Crystal & Space group & System & Functional & Remark & Result \\
\hline
gas-phase reaction MoF5(NEt2) → MoF5 + NEt2 & - & - & CCSD(T)//PBE0-D3(BJ) & not checked against measurements & bond dissociation enthalpy at 298 K 227.5 kJ/mol \\
α-cristobalite SiO2(101) with 4.9 single silanols per nm² & - & C atom (in C4H12N2Sn; bonded to 3 H and N; C-N 1.46 Å; one of 3 alike) of the adsorbed product of the step O-Sn(NMe2)3* + H → O-Sn(NMe2)2* + HNMe2 (earlier: Sn(NMe2)4 binds at O-H and loses NMe2 as HNMe2), coverage 0.61 per nm² & HSE06 ΔSCF on r2SCAN+rVV10 geometries & not checked against measurements; the product may have lower forms & core-level C 1s binding-energy shift (relative to C bonded to 3 H and N in gaseous Sn(NMe2)4) 0.39 eV \\
Hf$_3$P$_2$ & Pnma & r2SCAN-optimized geometry with lattice parameters b < c < a & DFT-PBEsol & - & product ρλ of resistivity and mean free path (constant mean free path, along a) 28.3 ×10⁻¹⁶ Ω m²; product ρλ of resistivity and mean free path (constant mean free path, along b) 29.8 ×10⁻¹⁶ Ω m²; product ρλ of resistivity and mean free path (constant mean free path, along c) 24.3 ×10⁻¹⁶ Ω m²; product ρλ of resistivity and mean free path (constant mean free path, from the conductivity's mean over directions) 27.3 ×10⁻¹⁶ Ω m² \\
Si(100)-(2×1), with one H on each dimer atom & - & surface Si atom (bonded to H and 2 Si, and to Cl of the adsorbate; level with the adsorbate-free surface's top heavy atom) beside reacted GaCl3 (inserted into a surface Si-Si bond), coverage 0.85 per nm² & r2SCAN ΔSCF on r2SCAN+rVV10 geometries & its lab check passed, but had no case like this; other products may be lower & core-level Si 2p3/2 binding energy (from the vacuum level of the adsorbate-free surface, calibrated to one measured line) 105.20 eV; core-level Si 2p3/2 binding-energy shift (relative to the substrate's own line) 1.35 eV; initial-state part of the Si 2p3/2 shift (relative to the substrate's own line) 0.93 eV; final-state (screening) part of the Si 2p3/2 shift (relative to the substrate's own line) 0.42 eV \\
gas-phase reaction MoOBr4 → MoBr4 + O & - & - & r2SCAN+rVV10//PBE0-D3(BJ) & not checked against measurements & reaction enthalpy at 298 K 481.4 kJ/mol \\
As-doped Mo(111) (one substitutional As in the topmost layer) & - & - & RPBE on rescaled rev-vdW-DF2 geometries & the same calculation in rev-vdW-DF2 missed its lab check on pure metals & substitution energy (As taken from gaseous AsH3 minus 3/2 H2, Mo returned to solid Mo) -2.45 eV; segregation energy (from the like site 5.2 Å deep, negative if this site is favored) -2.83 eV \\
isolated neutral H–Pd diatomic system & - & energies in the center-of-mass system, classical scattering by the repulsive branch of the lowest state identified & scalar-relativistic LDA & not checked against measurements & momentum-transfer cross section (at 100 eV) 1.02 Å²; momentum-transfer cross section (at 300 eV) 0.509 Å²; momentum-transfer cross section (at 1000 eV) 0.184 Å²; momentum-transfer cross section (at 3000 eV) 0.0588 Å² \\
dissociation of SiH$_2$N(C(CH$_3$)(NCH$_3$))(CH$_3$)* into SiHN(C(CH$_3$)(NCH$_3$))(CH$_3$)* and H* on Si-terminated CoSi$_2$(111) & - & - & harmonic transition-state theory on r2SCAN+rVV10//rev-vdW-DF2 & the same calculation in rev-vdW-DF2 missed its lab check on barriers & log10 of the forward rate constant in s⁻¹ (200 °C) 6.3; log10 of the forward rate constant in s⁻¹ (300 °C) 7.4; log10 of the forward rate constant in s⁻¹ (400 °C) 8.1; log10 of the backward rate constant in s⁻¹ (300 °C, per site at unit coverages) 5.5 \\
Hf(NMe2)4 adsorbed on hydroxylated bixbyite In2O3(111), with 3.4 bridging OH per nm² & - & coverage 0.56 per nm², reacted: HfC8H25N4 (with H from the surface, on In and O) & r2SCAN+rVV10 & not checked against measurements; other products may be lower & reactive adsorption energy from the gas (negative if exothermic) -2.71 eV \\
polar Pca2₁ phase of Hf$_{0.5}$Zr$_{0.5}$O$_2$ with 6.25 cat.% La and 6.25 cat.% P & - & 0 GPa, Hf$_{14}$Zr$_{14}$La$_2$P$_2$O$_{64}$ quasirandom supercell, single configuration & DFT-PBEsol & not checked against measurements; the polar phase is strongly distorted; a more distorted form of the stress-free polar phase is lower & lattice constant a 5.302 Å; lattice constant b 5.071 Å; lattice constant c 5.108 Å \\
clean Cu(111) & - & C atom (in C5H5; bonded to H and 2 C, and to Cu of the surface; one of 4 alike) of the adsorbed product of the step RuCp2 → Ru(C5H5)* + C5H5*, at a coverage of 1.14/nm² & RPBE ΔSCF on r2SCAN+rVV10 geometries & its lab check passed, but had no case like this; the product may have lower forms & core-level C 1s binding energy (from the Fermi level, calibrated to one measured line) 284.13 eV \\
HfRhSi & Pnma & crystal structure from r2SCAN, cell edges b, a, c in order of increasing length & LAK & - & ballistic conductance per area (across the (001) plane) 0.456 ×10¹⁵ S/m²; ballistic conductance per area (across the (100) plane) 0.400 ×10¹⁵ S/m²; ballistic conductance per area (across the (010) plane) 0.469 ×10¹⁵ S/m²; ballistic conductance per area (across the (110) plane) 0.449 ×10¹⁵ S/m²; ballistic conductance per area (across the (101) plane) 0.447 ×10¹⁵ S/m²; ballistic conductance per area (across the (011) plane) 0.480 ×10¹⁵ S/m² \\
gaseous ZnMe(hmds) & - & name: (bis(trimethylsilyl)amido)(methyl)zinc & PBE0-D3(BJ)//ωB97X-D3(BJ) & not checked against measurements & vertical ionization energy 8.10 eV; adiabatic ionization energy 7.72 eV \\
the reaction Ir(acac)(CO)2* + O* → Ir(CH3C(O)CC(CH3)O)(CO)2* + OH* on Ir(211) & - & acac: acetylacetonate & rev-vdW-DF2 & this method puts whole depositions too far uphill & reaction energy (each species adsorbed separately) -0.17 eV \\
Au_4/1T-HfS$_2$ (monolayer) & - & putative global minimum, unreacted with the surface & rev-vdW-DF2 & the same calculation in r2SCAN+rVV10 missed its lab check & energy per atom relative to the bulk metal 1.24 eV; binding energy per atom against free atoms (positive if bound) 2.13 eV; energy to split into adsorbed clusters of 2 and 2 atoms 1.17 eV \\
YAl$_3$N$_4$ & Cm & sodium at the aluminum position, ordered-alloy cell, site 2a, N coordination number 4, mean interatomic distance to these N atoms 1.95 Å & r2SCAN with HSE06 band edges & such peaks were too low in GaN & emission peak if radiative (electron capture at charge -1) 1.64 eV \\
B33 ZrPt & - & DFT-r2SCAN optimised structure, a$_0$ < c$_0$ < b$_0$ & PBEsol + Boltzmann transport with a constant mean free path & the same calculation in r2SCAN missed its lab check; the lattice has imaginary phonons at 295 K in one or more functionals & ordinary weak-field Hall coefficient at 295 K (negative if electron-like) (field along a) -2.65 ×10⁻¹⁰ m³/C; ordinary weak-field Hall coefficient at 295 K (negative if electron-like) (field along b) -4.12 ×10⁻¹⁰ m³/C; ordinary weak-field Hall coefficient at 295 K (negative if electron-like) (field along c) -1.16 ×10⁻¹⁰ m³/C; ordinary weak-field Hall coefficient at 295 K (negative if electron-like) (averaged over directions) -2.64 ×10⁻¹⁰ m³/C \\
the reaction C2H6* → C2H5* + H* on Al/Rh-terminated RhAl(110) & - & - & harmonic transition-state theory on rev-vdW-DF2 & this method missed its lab check on barriers & log10 of the forward rate constant in s⁻¹ (200 °C) 4.7; log10 of the forward rate constant in s⁻¹ (300 °C) 5.9; log10 of the forward rate constant in s⁻¹ (400 °C) 6.8; log10 of the backward rate constant in s⁻¹ (300 °C, per site at unit coverages) 8.6; log10 of the reaction probability per collision from the gas (300 °C) -6.2 \\
complex of one oxygen vacancy and 2 additional fluorine atoms near the boundary between an amorphous Al$_2$O$_3$ film and bixbyite-phase In$_2$O$_3$(001) & - & 2.4 Å away from interface 1, within the bixbyite In$_2$O$_3$ & DFT (r2SCAN) & one site in one model; not checked against measurements & passivation reaction energy (negative if exothermic) exchanging atoms with F2 molecules (Fermi level at mid-gap of bixbyite In2O3) -5.80 eV; passivation reaction energy (negative if exothermic) from 2 HF, releasing H2 (Fermi level at mid-gap of bixbyite In2O3) -0.17 eV \\
V_O near the a-SiO$_2$/a-InGaZnO$_4$ interface, model 2 & - & 3.2 Å deep in the a-InGaZnO$_4$ layer measured from interface 1, bonded to 2 Ga and 1 Zn & hybrid DFT (HSE06) & one site in one model; shallow levels aren't counted; a nearby site is lower; a lower state of another sort isn't counted; a lower structure may be missing & stable charge with the Fermi level at the VBM of amorphous InGaZnO4 2 e; stable charge with the Fermi level at the CBM of amorphous InGaZnO4 0.00 e \\
gas-phase reaction SiCl3(Me-amd) → SiCl3 + Me-amd & - & Me-amd: N,N'-dimethylacetamidinato & CCSD(T)//PBE0-D3(BJ) & not checked against measurements; the program warned about an electronic state & bond dissociation enthalpy at 298 K 442.3 kJ/mol \\
rearranged NH$_2$/NH-terminated amorphous Si$_3$N$_4$ after adsorption of 5.2 HCl/nm² & - & 1.16 nm^2 surface supercell & r2SCAN+rVV10 & a rebuilt layer, which a real surface needn't reach; one patch of a glass that a learned potential made & mean Bader charge before the modification (lifted surface N bonded to 1 H of the added atoms) -2.40 e; mean Bader charge after the modification (lifted surface N bonded to 1 H of the added atoms) -2.03 e; mean length of the intact back bonds to Si before the modification (lifted surface N bonded to 1 H of the added atoms) 1.721 Å; mean length of the intact back bonds to Si after the modification (lifted surface N bonded to 1 H of the added atoms) 1.692 Å \\
an O vacancy with added 2 F near the interface of amorphous HfO2 on amorphous InGa3Zn2O8 & - & 5.8 Å into the amorphous HfO2 from interface 1 & hybrid DFT (HSE06) & one site in one model; a lower structure may be missing; not checked against measurements & binding energy (positive if bound) relative to 2 separate atoms of interstitial F 4.0 Å into the amorphous HfO2 (Fermi level at the VBM of amorphous InGa3Zn2O8) -4.44 eV; binding energy (positive if bound) relative to 2 separate atoms of interstitial F 4.0 Å into the amorphous HfO2 (Fermi level at mid-gap of amorphous InGa3Zn2O8) 1.28 eV; binding energy (positive if bound) relative to 2 separate atoms of interstitial F 4.0 Å into the amorphous HfO2 (Fermi level at the CBM of amorphous InGa3Zn2O8) 1.64 eV \\
reduced-density amorphous InGaZnO$_4$ (ρ = 5.24 g cm⁻³) & - & O atom (neighbours Ga at 1.83 Å (which has 4 O), Ga at 1.89 Å (4 O), Zn at 1.94 Å (4 O)), melt-quench model no. 4, without defects, 1 eV smearing, energy calibration from the experimental ZnO peak position & r2SCAN with a full core hole & such values missed their lab check; a learned potential made the glass & onset of the O K-edge absorption (where the cross-section reaches 0.25 Mb) 532.84 eV; centroid of the O K-edge absorption (over 528 to 548 eV) 538.76 eV; peak energy of the O K-edge absorption (the only peak) 536.7 eV \\
gas-phase dissociation Ir(MeCp)(cod)⁺ → Ir(cod) + MeCp⁺ & - & cod: 1,5-cyclooctadiene & ωB97M-V//ωB97X-D3(BJ) & not checked against measurements; a ground state's spin is unsure & dissociation energy at 0 K 6.48 eV \\
a-WO$_3$ with 4.1 OH/nm² (W native oxide model) & - & reaction O-H* + Ru(EtCp)2 → O-Ru(EtCp)* + EtCpH (Ru(EtCp)2 = bis(ethylcyclopentadienyl)ruthenium) at a full inhibitor layer of (dimethylamino)trimethylsilane (bound by SiMe3(NMe2) + H* → SiC3H9* + C2H7N; 2.7 per nm²), surface cell area 1.46 nm², p = 10 Pa & transition-state theory on r2SCAN+rVV10 & not checked against measurements; a higher saddle may lie on the way; an unconfirmed saddle; one patch of a glass that a learned potential made; with estimated vibrations & log10 of the net rate per site in s⁻¹, ignoring competing reactions (150 °C) -35.0; log10 of the net rate per site in s⁻¹, ignoring competing reactions (250 °C) -28.5; log10 of the net rate per site in s⁻¹, ignoring competing reactions (350 °C) -24.1 \\
gaseous ZrCp2Me2⁺ & - & doublet, cation of: bis(cyclopentadienyl)dimethylzirconium & ωB97X-D3(BJ) & - & shortest Zr-C distance (center to ligand) 2.236 Å; longest Zr-C distance (center to ligand) 2.590 Å; C-Zr-C angle 90 degrees; smallest C-Zr-Cp angle 103 degrees; largest C-Zr-Cp angle 109 degrees; Cp-Zr-Cp angle 134 degrees \\
the reaction AlH2Cl* → AlH2* + Cl* on Al/Sc-terminated Al3Sc(111) & - & - & harmonic transition-state theory on rev-vdW-DF2 & this method missed its lab check on barriers; the saddle has no imaginary mode on a rigid slab & log10 of the forward rate constant in s⁻¹ (200 °C) 12.1; log10 of the forward rate constant in s⁻¹ (300 °C) 12.2; log10 of the forward rate constant in s⁻¹ (400 °C) 12.3; log10 of the backward rate constant in s⁻¹ (300 °C, per site at unit coverages) 9.1; log10 of the reaction probability per collision from the gas (300 °C) 0.0 \\
amorphous gallium zinc oxide with an atomic Ga:Zn ratio of 1:2 & - & Zn atom (bonded to 4 O; 3.70 Å from the defect) at an O vacancy (charge +2; the missing O was bonded to 4 Zn; nearest metals Zn at 2.1 Å, Zn at 2.4 Å, Zn at 2.5 Å, Zn at 2.9 Å and Ga at 3.0 Å) & HSE06 on r2SCAN geometries & such values missed their lab check; a learned potential made the glass; includes a lasting rearrangement of the glass & quadrupole coupling C_Q of ⁶⁷Zn 8.8 MHz \\
conversion of Ti(N(CH$_3$)$_2$)Cl$_2$* to TiCl$_2$* plus N(CH$_3$)$_2$* on the Al$_3$Ti(110) slab terminated by aluminum & - & - & r2SCAN+rVV10//rev-vdW-DF2 & the same calculation in rev-vdW-DF2 missed its lab check; may include the slab's own magnetism & activation barrier from the adsorbed reactant 0.85 eV \\
amorphous indium zinc oxide with an atomic In:Zn ratio of 1:3 & - & Zn atom (bonded to 4 O; 3.77 Å from the defect) at an O vacancy (charge 0; the missing O was bonded to 2 In and 1 Zn; nearest metals Zn at 1.6 Å, In at 1.9 Å, In at 2.3 Å, Zn at 2.7 Å and Zn at 3.1 Å) & DFT (r2SCAN) & not checked against measurements; a learned potential made the glass; it may ionize in a larger cell; with the core hole its sign may differ & initial-state Zn 1s binding-energy shift (relative to its element's mean in the defect-free film) -0.15 eV; initial-state Zn 1s binding-energy shift (relative to the same atom without the defect) 0.10 eV \\
IrAl & Pm$\bar{3}$m & isolated 0.75 nm thick (100) slab, 5-layer slab, Al-terminated on both sides & PBEsol on rescaled r2SCAN geometries & not checked against measurements & excess energy over the bulk crystal (0 K, surplus atoms referred to Al metal) 0.386 eV/atom; excess energy per nominal surface area (0 K, surplus atoms referred to Al metal) 1.73 J/m² \\